Computed values

tetragonal InFe6Sb (P4/mmm, no. 123), +2.4% biaxial strain in the (001) plane / PET-OMat-S (machine-learned potential) / strain-induced change in total energy 5.753 meV atom⁻¹ / avg. in-plane stress (+ = tension) 2.348 GPa
tetragonal SnAg3Pt4 (I4/mmm, no. 139), +2.4% biaxial strain in the (110) plane, other dimensions held / PET-OMAD-S (machine-learned potential) / strain-induced change in total energy 20.41 meV atom⁻¹ / avg. in-plane stress (+ = tension) 7.986 GPa